Calculated properties

AlSiCN [Pmn2₁, No. 31] by r2SCAN => effective mass of electrons 0.45 m0
double perovskite Cs₂AgAsCl₆ by r²SCAN+rVV10, without spin-orbit coupling, over all directions => effective mass of electrons 0.36 m0
K₂Zn₃SiAs₄ [C222, No. 21] by HSE06 with spin-orbit coupling where it matters, over all directions => effective mass of electrons 0.26 m0
Cu₂ZnGeTeS₃ [Cm, No. 8] by HSE06 with spin-orbit coupling where it matters, over all directions => effective mass of electrons 0.22 m0
In₃AsSe₆ [P1̄, No. 2] by HSE06 with spin-orbit coupling where it matters, over all directions => effective mass of electrons 0.31 m0
Tl₄SnSe₄ [P2₁/c, No. 14] by HSE06 with spin-orbit coupling where it matters, over all directions => effective mass of electrons 0.63 m0
tetragonal rutile tin dioxide by r²SCAN, without spin-orbit coupling, over all directions => effective mass of electrons 0.22 m0 [measured: electron mass 0.3 m_e (density-of-states)]
KCdGeAs₂ [P1̄, No. 2] by r²SCAN+rVV10, without spin-orbit coupling, over all directions => effective mass of electrons 0.44 m0
benjaminite Ag₃Bi₇S₁₂ by r²SCAN+rVV10, without spin-orbit coupling, over all directions => effective mass of electrons 0.35 m0
Cd3SbI2Cl [Pm] by HSE06 with spin-orbit coupling where it matters => effective mass of electrons 0.21 m0
SrCdS₂ [Pnma, No. 62] by r²SCAN, without spin-orbit coupling, over all directions => effective mass of electrons 0.31 m0
HgAs2O6 [P-31m] by r²SCAN, without spin-orbit coupling, over all directions => effective mass of electrons 0.23 m0
Pb(OH)Cl [Pnma] by r²SCAN, without spin-orbit coupling, over all directions => effective mass of electrons 0.96 m0
BaLa₄Ti₄O₁₅ [P3c1, No. 158] by r²SCAN, without spin-orbit coupling, over all directions => effective mass of electrons 3.64 m0
HgGa4As4S [I-4], carriers: electrons by HSE06 with spin-orbit coupling where it matters, over all directions => effective mass of electrons 0.07 m0
SrSbO₂Cl [Cmcm, No. 63] by r²SCAN+rVV10, without spin-orbit coupling, over all directions => effective mass of electrons 0.81 m0
CuAl₃As₂Se₂ [P4̄m2, No. 115] by HSE06 with spin-orbit coupling where it matters, over all directions => effective mass of electrons 0.42 m0
BaTe₃O₇ [P2₁/c, No. 14] by HSE06 with spin-orbit coupling where it matters, over all directions => effective mass of electrons 2.70 m0
FeBrCl [Cmc2₁, No. 36], carriers: electrons by HSE06 with spin-orbit coupling where it matters, over all directions (remark: without spin-orbit coupling) => effective mass of electrons 1.54 m0
TiSn₂O₄ [P4₂/mbc, No. 135] by r²SCAN+rVV10, without spin-orbit coupling, over all directions => effective mass of electrons 2.03 m0
Ag2CrCl6 [P-1] by HSE06 with spin-orbit coupling where it matters (remark: without spin-orbit coupling) => effective mass of electrons 2.98 m0
K₂CuVS₄ [Fddd, No. 70] by HSE06 with spin-orbit coupling where it matters, over all directions => effective mass of electrons 3.14 m0
gallium(II) sulfide [R3m, No. 160] by r2SCAN => effective mass of electrons 0.45 m0
InGaSe₃ [P6₁, No. 169] by r²SCAN+rVV10, without spin-orbit coupling, over all directions => effective mass of electrons 0.17 m0
Ca4Bi2O [I4/mmm] by r²SCAN, without spin-orbit coupling, over all directions => effective mass of electrons 0.27 m0
BaSrNBr [R3̄m, No. 166] by r2SCAN => effective mass of electrons 0.60 m0
palmierite-type strontium phosphate by r²SCAN, without spin-orbit coupling, over all directions => effective mass of electrons 0.47 m0
BaSi₄O₉ [P6̄c2, No. 188] by r²SCAN, without spin-orbit coupling, over all directions => effective mass of electrons 0.63 m0
Zn₂GaO₂N [P6₃mc, No. 186] by HSE06 with spin-orbit coupling where it matters, over all directions => effective mass of electrons 0.24 m0
Li2HgSnSe4 [I-42m] by r²SCAN+rVV10, without spin-orbit coupling, over all directions => effective mass of electrons 0.17 m0
InGaS₃ [P6₁, No. 169] by r²SCAN+rVV10, without spin-orbit coupling, over all directions => effective mass of electrons 0.26 m0
K₂Nb₃Br₉ [C2/m, No. 12] by r2SCAN => effective mass of electrons 18.45 m0